Computed values

## wurtzite AlN, (Nᵢ–Sc_Al) defect complex, charge 0, spin 1/2, about Cs symmetry, nucleus: Sc with 6 N at 2.03 to 2.78 Å, part of the defect, 2.08 Å from the atom with the most spin
r2SCAN on HSE06 geometries results
net spin on the atom (in its Voronoi cell): -0.013 electrons